{"compound": "a-Nb₀.₆₁Zr₀.₃₉O₂.₃₀₅", "method": "r²SCAN+rVV10", "remark": "a learned potential made the glass; this method failed its lab check; its conductivities tend to be low", "Allen-Feldman thermal conductivity (100 K) [W/(m K)]": 0.436, "Allen-Feldman thermal conductivity (150 K) [W/(m K)]": 0.608, "Allen-Feldman thermal conductivity (200 K) [W/(m K)]": 0.730, "Allen-Feldman thermal conductivity (250 K) [W/(m K)]": 0.817, "Allen-Feldman thermal conductivity (400 K) [W/(m K)]": 0.960, "Allen-Feldman thermal conductivity (500 K) [W/(m K)]": 1.01}
{"compound": "a-Al₀.₆₅Pb₀.₂₅Si₀.₁O₁.₄₂₅", "method": "r²SCAN+rVV10", "remark": "a learned potential made the glass; this method failed its lab check; its conductivities tend to be low", "Allen-Feldman thermal conductivity (600 K) [W/(m K)]": 0.928}
{"compound": "amorphous Si88K12 oxide", "method": "r²SCAN+rVV10", "remark": "a learned potential made the glass; the cells have voids; this method failed its lab check; its conductivities tend to be low", "Allen-Feldman thermal conductivity (100 K) [W/(m K)]": 0.417, "Allen-Feldman thermal conductivity (150 K) [W/(m K)]": 0.574, "Allen-Feldman thermal conductivity (200 K) [W/(m K)]": 0.684, "Allen-Feldman thermal conductivity (250 K) [W/(m K)]": 0.763, "Allen-Feldman thermal conductivity (400 K) [W/(m K)]": 0.905, "Allen-Feldman thermal conductivity (500 K) [W/(m K)]": 0.957}
{"compound": "amorphous Si56Al30B14 oxide", "method": "r²SCAN+rVV10", "remark": "a learned potential made the glass; this method failed its lab check; its conductivities tend to be low", "Allen-Feldman thermal conductivity (600 K) [W/(m K)]": 1.11}
{"compound": "a-Hf₀.₅₃Al₀.₃₉Nb₀.₀₈O₁.₈₄₅", "method": "r²SCAN+rVV10", "remark": "a learned potential made the glass; this method failed its lab check; its conductivities tend to be low", "Allen-Feldman thermal conductivity (100 K) [W/(m K)]": 0.372, "Allen-Feldman thermal conductivity (150 K) [W/(m K)]": 0.542, "Allen-Feldman thermal conductivity (200 K) [W/(m K)]": 0.677, "Allen-Feldman thermal conductivity (250 K) [W/(m K)]": 0.779, "Allen-Feldman thermal conductivity (400 K) [W/(m K)]": 0.953, "Allen-Feldman thermal conductivity (500 K) [W/(m K)]": 1.01}
{"compound": "a-B-N-H-Si (27 at.% N, 23 at.% H and 11 at.% Si, balance B, mass density 2.801 g cm⁻³)", "method": "r²SCAN+rVV10", "remark": "a learned potential made the glass; the glass is under strong stress; this method failed its lab check; its conductivities tend to be low", "Allen-Feldman thermal conductivity (600 K) [W/(m K)]": 1.89}
{"compound": "a-Ti₀.₅₂Si₀.₃La₀.₁₈O₁.₉₁", "method": "r²SCAN+rVV10", "remark": "a learned potential made the glass; this method failed its lab check; its conductivities tend to be low", "Allen-Feldman thermal conductivity (100 K) [W/(m K)]": 0.422, "Allen-Feldman thermal conductivity (150 K) [W/(m K)]": 0.596, "Allen-Feldman thermal conductivity (200 K) [W/(m K)]": 0.722, "Allen-Feldman thermal conductivity (250 K) [W/(m K)]": 0.813, "Allen-Feldman thermal conductivity (400 K) [W/(m K)]": 0.969, "Allen-Feldman thermal conductivity (500 K) [W/(m K)]": 1.02}
{"compound": "a-Ge₀.₂₆Te₀.₇₄", "method": "r²SCAN+rVV10", "remark": "a learned potential made the glass; this method failed its lab check; its conductivities tend to be low", "Allen-Feldman thermal conductivity (600 K) [W/(m K)]": 0.129}